Simulation summary

Ti2W2N3 (titanium tungsten nitride) (space group I4/mmm) / r²SCAN / a 4.241 Å / lattice constant c 8.304 Å
Ti3Co2Au3 intermetallic (space group P-62m), (10-10) surface plane, 11.8 Å film / r²SCAN / mean nearest-neighbour (NN) spacing 2.507 Å / film thickness (nucleus to nucleus) 10.30 Å / minimum distance between any two atoms 2.323 Å